Calculated properties

yttrium tungsten oxide (Y3WO7) (C2221) was studied in HSE06, where its calculated least direct gap equals 1.38 eV.